Computed values

compound, system, method, remark, nuclear quadrupole coupling constant C_Q of ⁷¹Ga [MHz]
underdense amorphous InGaZnO4 of density 4.75 g/cm³, "Ga atom (bonded to 4 O; 3.24 Å from the defect) at an O vacancy (charge +2; the missing O was bonded to 1 In and 2 Zn; nearest metals In at 2.3 Å, Zn at 2.5 Å, Zn at 2.8 Å, Ga at 3.2 Å and Ga at 3.4 Å)", LAK on r²SCAN geometries, such values missed their lab check; a learned potential made the glass, 22.7